Relaxed structures from a DFT study of Ge on Al's site next to Si on Al's site in AlN (P63mc)

They can include metastable forms, forms that only their symmetry keeps from distorting, and reference structures, such as a clean host or a free molecule. Many lattices were held, and may come from another functional. Learned potentials proposed many of the starting structures, and made any amorphous part.

A supercell with the defect (34 Al, 1 Ge, 36 N and 1 Si atoms, charge -2), relaxed in r2SCAN:
72
Lattice="-7.7678 -2.6908 -4.9789 7.7678 2.6908 -4.9789 4.6607 -8.0725 4.9789" pbc="T T T"
N 1.538 -0.875 -8.076
N -1.577 -0.9 -8.048
Al 0.007 -1.792 -7.453
Al -3.143 -1.743 -7.341
N 2.956 -1.93 -5.773
N 4.706 1.037 -5.732
N 1.578 -4.525 -5.568
N 4.682 -4.48 -5.575
N 0.02 -1.773 -5.561
N -1.415 -4.554 -5.537
N -3.092 -1.678 -5.43
Al -3.06 -3.602 -5.248
Al 1.539 -6.312 -4.979
Al 4.668 -6.266 -4.978
Al 0.046 -3.576 -5.016
Al 3.119 -3.581 -5.009
Al -1.508 -0.86 -4.963
Al 6.202 1.776 -4.986
Al 1.679 -0.86 -4.938
Ge 4.321 -0.748 -4.708
N 1.543 -6.268 -3.072
N 4.646 -6.258 -3.087
N 7.743 -6.305 -3.075
N -1.566 -6.223 -3.12
N -2.975 -3.665 -3.136
N -0.043 -3.599 -3.122
N 3.086 -3.551 -3.088
N 6.225 -3.58 -3.091
N -1.523 -0.866 -3.093
N 7.775 -0.901 -3.099
N 1.5 -0.915 -3.012
Al -4.64 -4.514 -2.606
Si -1.497 -4.512 -2.564
Al -3.075 -1.813 -2.58
Al -3.104 -7.166 -2.487
Al 3.1 -7.167 -2.491
Al 6.196 -7.175 -2.478
Al 1.539 -4.482 -2.473
Al 4.655 -4.454 -2.51
Al 7.767 -4.521 -2.464
Al -0.037 -1.797 -2.473
Al 6.205 -1.78 -2.482
Al 9.324 -1.805 -2.487
Al -0.015 -7.127 -2.439
Al 3.066 -1.767 -2.386
N 4.649 -0.87 -2.23
N -1.173 -4.688 -0.941
N -1.562 -9.869 -0.582
N 0 -7.196 -0.554
N 6.166 -7.156 -0.605
N 3.113 -7.146 -0.595
N 7.776 -4.554 -0.569
N 1.599 -4.498 -0.587
N 4.678 -4.471 -0.614
N 10.895 -4.475 -0.574
N -0.021 -1.81 -0.584
N 3.02 -1.846 -0.463
Al -0.017 -8.958 0.034
Al 1.544 -6.285 0.007
Al 4.662 -6.258 -0.009
Al -1.55 -6.221 -0.023
Al -0.009 -3.611 -0.035
Al 3.116 -3.619 0.009
Al 6.256 -3.616 -0.034
Al 1.515 -0.901 0.014
Al 7.796 -6.426 0.05
N 1.55 -6.298 1.912
N 4.669 -6.263 1.9
N 3.118 -3.648 1.874
N 7.747 -6.217 1.97
Al 3.114 -7.173 2.507
Al 6.217 -7.178 2.503

A supercell with the defect (34 Al, 1 Ge, 36 N and 1 Si atoms, charge -2), relaxed in HSE06:
72
Lattice="-7.7678 -2.6908 -4.9789 7.7678 2.6908 -4.9789 4.6607 -8.0725 4.9789" pbc="T T T"
N 1.537 -0.875 -8.075
N -1.579 -0.9 -8.048
Al 0.006 -1.793 -7.455
Al -3.145 -1.744 -7.341
N 2.965 -1.921 -5.772
N 4.703 1.023 -5.73
N 1.579 -4.522 -5.568
N 4.682 -4.479 -5.574
N 0.019 -1.773 -5.561
N -1.413 -4.555 -5.535
N -3.092 -1.678 -5.427
Al -3.059 -3.602 -5.247
Al 1.539 -6.31 -4.978
Al 4.667 -6.266 -4.978
Al 0.046 -3.575 -5.017
Al 3.12 -3.577 -5.01
Al -1.509 -0.859 -4.963
Al 6.199 1.774 -4.988
Al 1.675 -0.863 -4.939
Ge 4.329 -0.753 -4.712
N 1.542 -6.266 -3.071
N 4.645 -6.259 -3.086
N 7.743 -6.306 -3.074
N -1.567 -6.221 -3.122
N -2.972 -3.667 -3.136
N -0.045 -3.599 -3.123
N 6.225 -3.581 -3.09
N 3.085 -3.549 -3.088
N -1.524 -0.865 -3.092
N 7.775 -0.901 -3.098
N 1.499 -0.916 -3.013
Al -4.639 -4.513 -2.608
Si -1.496 -4.512 -2.571
Al -3.075 -1.815 -2.581
Al -3.103 -7.166 -2.487
Al 3.099 -7.168 -2.491
Al 6.196 -7.175 -2.476
Al 1.536 -4.481 -2.472
Al 4.654 -4.453 -2.511
Al 7.767 -4.521 -2.466
Al -0.039 -1.797 -2.473
Al 6.205 -1.78 -2.481
Al 9.324 -1.805 -2.487
Al -0.016 -7.123 -2.436
Al 3.066 -1.764 -2.385
N 4.651 -0.871 -2.223
N -1.166 -4.693 -0.95
N -1.562 -9.87 -0.584
N -0.001 -7.197 -0.551
N 6.169 -7.158 -0.602
N 3.113 -7.146 -0.595
N 7.778 -4.553 -0.57
N 1.6 -4.498 -0.586
N 4.678 -4.471 -0.614
N 10.893 -4.476 -0.573
N -0.023 -1.81 -0.583
N 3.02 -1.845 -0.461
Al -0.018 -8.959 0.034
Al 1.543 -6.285 0.006
Al 4.662 -6.259 -0.009
Al -1.552 -6.217 -0.023
Al -0.013 -3.612 -0.035
Al 3.116 -3.619 0.009
Al 6.257 -3.617 -0.036
Al 1.513 -0.902 0.014
Al 7.797 -6.421 0.05
N 1.551 -6.297 1.913
N 4.67 -6.263 1.9
N 3.118 -3.647 1.875
N 7.747 -6.214 1.969
Al 3.114 -7.173 2.507
Al 6.219 -7.179 2.5

A supercell with the defect (34 Al, 1 Ge, 36 N and 1 Si atoms, charge -2), relaxed in PBEsol:
72
Lattice="-7.7678 -2.6908 -4.9789 7.7678 2.6908 -4.9789 4.6607 -8.0725 4.9789" pbc="T T T"
N 1.539 -0.874 -8.074
N -1.578 -0.901 -8.048
Al 0.007 -1.792 -7.456
Al -3.147 -1.74 -7.346
N 2.975 -1.92 -5.773
N 4.709 1.014 -5.731
N 1.582 -4.523 -5.566
N 4.683 -4.481 -5.571
N 0.026 -1.769 -5.562
N -1.412 -4.555 -5.537
N -3.092 -1.677 -5.428
Al -3.058 -3.602 -5.237
Al 1.538 -6.311 -4.977
Al 4.668 -6.267 -4.978
Al 0.05 -3.573 -5.021
Al 3.123 -3.579 -5.008
Al -1.506 -0.857 -4.966
Al 6.201 1.774 -4.986
Al 1.676 -0.867 -4.94
Ge 4.348 -0.764 -4.69
N -2.976 -3.664 -3.153
N 1.54 -6.267 -3.071
N 4.646 -6.26 -3.085
N 7.743 -6.308 -3.073
N -1.571 -6.223 -3.125
N -0.044 -3.594 -3.127
N 3.083 -3.551 -3.087
N 6.226 -3.585 -3.085
N -1.524 -0.865 -3.094
N 7.777 -0.9 -3.096
N 1.5 -0.916 -3.016
Al -4.637 -4.512 -2.615
Si -1.499 -4.51 -2.58
Al -3.076 -1.817 -2.588
Al -3.103 -7.166 -2.485
Al 3.098 -7.167 -2.492
Al 6.196 -7.175 -2.474
Al 1.531 -4.481 -2.472
Al 4.653 -4.455 -2.511
Al 7.768 -4.524 -2.465
Al -0.04 -1.797 -2.473
Al 6.206 -1.781 -2.488
Al 9.326 -1.804 -2.486
Al -0.021 -7.118 -2.434
Al 3.063 -1.768 -2.388
N 4.649 -0.87 -2.224
N -1.183 -4.681 -0.948
N -1.562 -9.87 -0.586
N 6.173 -7.161 -0.597
N 3.112 -7.143 -0.596
N 7.78 -4.562 -0.568
N 1.592 -4.497 -0.585
N 4.678 -4.473 -0.616
N 10.893 -4.478 -0.571
N -0.02 -1.808 -0.582
N -0.008 -7.19 -0.547
N 3.022 -1.845 -0.46
Al -0.021 -8.957 0.032
Al 1.54 -6.284 0.008
Al 4.663 -6.259 -0.007
Al -1.56 -6.211 -0.016
Al -0.017 -3.608 -0.031
Al 3.116 -3.622 0.008
Al 6.257 -3.62 -0.04
Al 1.514 -0.899 0.012
Al 7.802 -6.423 0.051
N 1.55 -6.297 1.915
N 4.669 -6.264 1.901
N 3.119 -3.649 1.875
N 7.745 -6.21 1.969
Al 3.113 -7.173 2.509
Al 6.218 -7.179 2.497

A supercell with the defect (34 Al, 1 Ge, 36 N and 1 Si atoms, charge -2), relaxed in RPBE:
72
Lattice="-7.7678 -2.6908 -4.9789 7.7678 2.6908 -4.9789 4.6607 -8.0725 4.9789" pbc="T T T"
N 1.539 -0.874 -8.074
N -1.578 -0.9 -8.047
Al 0.008 -1.791 -7.455
Al -3.147 -1.736 -7.344
N 2.972 -1.928 -5.778
N 4.715 1.014 -5.732
N 1.581 -4.526 -5.566
N 4.683 -4.481 -5.571
N 0.027 -1.769 -5.561
N -1.413 -4.555 -5.54
N -3.091 -1.675 -5.425
Al -3.057 -3.601 -5.236
Al 1.537 -6.314 -4.978
Al 4.67 -6.267 -4.978
Al 0.05 -3.573 -5.023
Al 3.122 -3.582 -5.008
Al -1.504 -0.856 -4.966
Al 6.203 1.775 -4.985
Al 1.684 -0.867 -4.938
Ge 4.355 -0.774 -4.682
N -2.978 -3.663 -3.154
N 1.541 -6.266 -3.071
N 4.646 -6.259 -3.085
N 7.743 -6.308 -3.072
N -1.571 -6.223 -3.126
N -0.044 -3.594 -3.128
N 3.083 -3.55 -3.086
N 6.226 -3.584 -3.085
N -1.523 -0.864 -3.094
N 7.776 -0.899 -3.097
N 1.498 -0.916 -3.014
Al -4.638 -4.513 -2.618
Si -1.501 -4.509 -2.581
Al -3.075 -1.818 -2.588
Al -3.103 -7.167 -2.485
Al 3.099 -7.166 -2.492
Al 6.196 -7.176 -2.474
Al 1.532 -4.48 -2.473
Al 4.653 -4.455 -2.511
Al 7.768 -4.524 -2.464
Al -0.041 -1.797 -2.472
Al 6.203 -1.78 -2.494
Al 9.325 -1.805 -2.486
Al -0.021 -7.117 -2.435
Al 3.062 -1.767 -2.387
N 4.648 -0.867 -2.228
N -1.194 -4.673 -0.946
N -1.561 -9.869 -0.586
N 6.172 -7.161 -0.598
N 3.112 -7.142 -0.596
N 7.78 -4.566 -0.567
N 1.591 -4.496 -0.585
N 4.678 -4.473 -0.616
N 10.894 -4.477 -0.57
N -0.02 -1.808 -0.582
N -0.01 -7.188 -0.547
N 3.023 -1.845 -0.458
Al -0.021 -8.955 0.033
Al 1.54 -6.284 0.008
Al 4.663 -6.259 -0.007
Al -1.563 -6.206 -0.015
Al -0.019 -3.607 -0.031
Al 3.115 -3.623 0.007
Al 6.258 -3.621 -0.041
Al 1.514 -0.899 0.012
Al 7.805 -6.432 0.053
N 1.549 -6.298 1.915
N 4.669 -6.264 1.901
N 3.118 -3.651 1.873
N 7.746 -6.209 1.97
Al 3.114 -7.172 2.509
Al 6.219 -7.179 2.497
